compound	symmetry	case	functional	mean outward shift of the defect site's first shell of neighbours [Å]	largest shift of a host atom [Å]
Pb4S3Se	Cmmm	neutral Se-on-S antisite (site 2 of 2), 32-atom cell	r²SCAN	0.052	0.052
SnZr4C2Se	P-6m2, #187	Se(C)^{0} center, supercell of 32 atoms	r²SCAN	0.212	0.219
Zr2CuSb3	P-4m2, #115	Vac(Sb)^{0} center (8-fold site), supercell of 24 atoms	r²SCAN	0.017	0.105
SnHfS4	P3m1, #156	Vac(S)^{0} center (site 4 of 8), supercell of 48 atoms	r2SCAN+D3(BJ)	0.000	0.693
CsKS	P4/nmm	neutral K vacancy, 24-atom cell	r²SCAN	0.169	0.194
ordered Sn0.25Ge0.75	R3m, #160	Vac(Sn)^{0} center (site 2 of 2), supercell of 32 atoms	r²SCAN	-0.334	0.450
Al2Ga3InP6	C2, #5	In(Al)^{0} center, supercell of 36 atoms	r²SCAN	0.141	0.145
Ni4ZrP2	P42/mnm, #136	Vac(Ni)^{0} center, supercell of 28 atoms	r²SCAN	-0.031	0.107
Nb4NiAs	P4/mcc	neutral As-on-Ni antisite, 24-atom cell	r²SCAN	0.043	0.055
CsRbAg2HfSe4	P2	neutral Rb vacancy, 36-atom cell	r²SCAN	-0.025	0.217
PdAu3In3Sn3	P3m1	neutral Sn-on-Au antisite (next to 1 Au, 1 In and 6 Sn), 30-atom cell	r²SCAN	0.136	0.206
Al9Cu2Pt4	P-1, #2	Al(Cu)^{0} center, supercell of 30 atoms	r²SCAN	0.048	0.117
MgCu2O4	Imma	neutral Mg vacancy, 28-atom cell	r²SCAN	0.053	0.211
Ti5N2	P-1, #2	Vac(Ti)^{0} center (site 2 of 3), supercell of 28 atoms	r²SCAN	-0.007	0.110
In4SnMgS8	R3m, #160	Vac(S)^{0} center (next to 2 In, 1 Mg and 1 Sn), supercell of 28 atoms	r²SCAN	0.421	1.607
MnKRbF6	F-43m, #216	Vac(K)^{0} center, supercell of 36 atoms	r²SCAN	0.109	0.119
LaSr2NaS4	P2/m, #10	Vac(Sr)^{0} center (site 1 of 2), supercell of 32 atoms	r²SCAN	0.151	0.168
Sn2Si5Ge7	P1	neutral Ge-on-Si antisite (site 1 of 5), 28-atom cell	r²SCAN	0.041	0.044
ordered Ta0.5Nb0.5C	P-1, #2	Vac(C)^{0} center (site 5 of 5), supercell of 32 atoms	r²SCAN	0.058	0.074
ordered Hf0.875Zr0.125N	P-1, #2	Vac(Hf)^{0} center (site 1 of 4), supercell of 32 atoms	r²SCAN	0.098	0.138
TaTiSi	P31m, #157	Ti(Ta)^{0} center, supercell of 27 atoms	r²SCAN	-0.008	0.020
cubic spinel copper(II) chromite	-	Cr(Cu)^{0} center, supercell of 28 atoms	r²SCAN	-0.088	0.093
TaHf2S4Se2	P3m1, #156	Se(Ta)^{0} center, supercell of 36 atoms	r2SCAN+rVV10	0.086	0.372
Ga7P6As	R3, #146	Vac(P)^{0} center (site 2 of 2), supercell of 28 atoms	r²SCAN	-0.161	0.634